First-principles data

With harmonic transition-state theory on optB88-vdW//rev-vdW-DF2, we obtain for the decomposition of surface-bound CFO to surface-bound CO and fluorine adatom on Ru(0001) (remark: the same calculation in rev-vdW-DF2 missed its lab check on barriers) a log10 of the forward rate constant in s⁻¹ (200 °C) of 9.6, a log10 of the forward rate constant in s⁻¹ (300 °C) of 10.2, a log10 of the forward rate constant in s⁻¹ (400 °C) of 10.5 and a log10 of the backward rate constant in s⁻¹ (300 °C, per site at unit coverages) of -0.8.
With harmonic transition-state theory on optB88-vdW//rev-vdW-DF2, we obtain for the reaction WO2I* → WOI* + O* on W(110) (remark: the same calculation in rev-vdW-DF2 missed its lab check on barriers; the saddle has no imaginary mode on a rigid slab) a log10 of the forward rate constant in s⁻¹ (200 °C) of 8.7, a log10 of the forward rate constant in s⁻¹ (300 °C) of 9.3, a log10 of the forward rate constant in s⁻¹ (400 °C) of 9.8 and a log10 of the backward rate constant in s⁻¹ (300 °C, per site at unit coverages) of 0.6.
With harmonic transition-state theory on RPBE//rev-vdW-DF2, we obtain for the reaction NH3* + Cl* → NH2* + HCl* on Si-terminated NiSi2(111) (remark: a lower minimum lies just before the saddle) a log10 of the forward rate constant in s⁻¹ (200 °C, per site at unit coverages) of 5.7, a log10 of the forward rate constant in s⁻¹ (300 °C, per site at unit coverages) of 7.3 and a log10 of the forward rate constant in s⁻¹ (400 °C, per site at unit coverages) of 8.4.
Calculations on the reaction Si3H8* → SiH3SiH2* + SiH3* on Mo/Si-terminated tetragonal MoSi2(110) with harmonic transition-state theory on RPBE//rev-vdW-DF2 (remark: an adsorbate has partly split; it probably has a faster way to split) yield a log10 of the forward rate constant in s⁻¹ (200 °C) of 10.8, a log10 of the forward rate constant in s⁻¹ (300 °C) of 11.1, a log10 of the forward rate constant in s⁻¹ (400 °C) of 11.3 and a log10 of the backward rate constant in s⁻¹ (300 °C, per site at unit coverages) of 10.8.
Calculations on the reaction RuO4* → RuO3* + O* on Al-terminated RuAl(100) precovered with 4.7 C2H5 per nm² (1.07 nm² cell) with harmonic transition-state theory on r2SCAN+rVV10//rev-vdW-DF2 (remark: the same calculation in rev-vdW-DF2 missed its lab check on clean surfaces' barriers; the layer rearranges into a higher form than its reference, and a lower one may exist; only an estimate, as no saddle converged; may be too fast, as any rise to the separated fragments isn't counted) yield a log10 of the forward rate constant in s⁻¹ (200 °C) of 9.6, a log10 of the forward rate constant in s⁻¹ (300 °C) of 10.1, a log10 of the forward rate constant in s⁻¹ (400 °C) of 10.5 and a log10 of the reaction probability per collision from the gas (300 °C, if the layer doesn't block it) of 0.0.
With harmonic transition-state theory on r2SCAN+rVV10//rev-vdW-DF2, we obtain for the decomposition of surface-bound Al(CH3)I2 to surface-bound Al(CH3)I and iodine adatom on Mo(111) (remark: the same calculation in rev-vdW-DF2 missed its lab check on barriers) a log10 of the forward rate constant in s⁻¹ (200 °C) of 11.2, a log10 of the forward rate constant in s⁻¹ (300 °C) of 11.4, a log10 of the forward rate constant in s⁻¹ (400 °C) of 11.5, a log10 of the backward rate constant in s⁻¹ (300 °C, per site at unit coverages) of 5.5 and a log10 of the reaction probability per collision from the gas (300 °C) of 0.0.
With harmonic transition-state theory on RPBE//rev-vdW-DF2, we obtain for the reaction Rh(C2H5)F5* → RhF5* + C2H5* on Rh(111) (remark: a much lower path may exist) a log10 of the forward rate constant in s⁻¹ (200 °C) of -5.6, a log10 of the forward rate constant in s⁻¹ (300 °C) of -2.5, a log10 of the forward rate constant in s⁻¹ (400 °C) of -0.3 and a log10 of the backward rate constant in s⁻¹ (300 °C, per site at unit coverages) of -1.7.
With harmonic transition-state theory on r2SCAN+rVV10//rev-vdW-DF2, we obtain for the reaction Ta(NH)Cl4* → TaNCl4* + H* on N-terminated ε-TaN(10-11) (remark: the same calculation in rev-vdW-DF2 missed its lab check on barriers; a bond is so stretched that an adsorbate may be little more than its pieces; the barrier may be far too high, as the path may not begin at the reactant's lowest pose) a log10 of the forward rate constant in s⁻¹ (200 °C) of -7.6, a log10 of the forward rate constant in s⁻¹ (300 °C) of -4.1 and a log10 of the forward rate constant in s⁻¹ (400 °C) of -1.7.
Calculations on *C2H6 → *C2H5 + *H on the Co/Si-terminated CoSi2(110) facet with harmonic transition-state theory on RPBE//rev-vdW-DF2 (remark: the reactant is unbound in this method, so this means little) yield a log10 of the forward rate constant in s⁻¹ (200 °C) of 0.4, a log10 of the forward rate constant in s⁻¹ (300 °C) of 2.3 and a log10 of the forward rate constant in s⁻¹ (400 °C) of 3.7.
With harmonic transition-state theory on rev-vdW-DF2, we obtain for *PF2 → *PF + *F on the Al/Co-terminated CoAl(110) facet (remark: this method missed its lab check on barriers) a log10 of the forward rate constant in s⁻¹ (200 °C) of 10.4, a log10 of the forward rate constant in s⁻¹ (300 °C) of 10.8, a log10 of the forward rate constant in s⁻¹ (400 °C) of 11.1 and a log10 of the backward rate constant in s⁻¹ (300 °C, per site at unit coverages) of 10.3.
With harmonic transition-state theory on r2SCAN+rVV10//rev-vdW-DF2, we obtain for O2* dissociation into 2 O* on the Al/Ir-terminated IrAl(110) surface (remark: the same calculation in rev-vdW-DF2 missed its lab check on barriers; it probably has a faster way to split; the saddle is mainly another motion than the bond's breaking) a log10 of the forward rate constant in s⁻¹ (200 °C) of 11.7, a log10 of the forward rate constant in s⁻¹ (300 °C) of 11.8, a log10 of the forward rate constant in s⁻¹ (400 °C) of 12.0, a log10 of the backward rate constant in s⁻¹ (300 °C, per site at unit coverages) of -27.1 and a log10 of the reaction probability per collision from the gas (300 °C) of 0.0.
Calculations on *HCHO → *CH2 + *O on the Al/Sc-terminated Al3Sc(111) facet with harmonic transition-state theory on r2SCAN+rVV10//rev-vdW-DF2 (remark: the same calculation in rev-vdW-DF2 missed its lab check on barriers) yield a log10 of the forward rate constant in s⁻¹ (200 °C) of 5.9, a log10 of the forward rate constant in s⁻¹ (300 °C) of 7.3, a log10 of the forward rate constant in s⁻¹ (400 °C) of 8.2, a log10 of the backward rate constant in s⁻¹ (300 °C, per site at unit coverages) of -11.1 and a log10 of the reaction probability per collision from the gas (300 °C) of 0.0.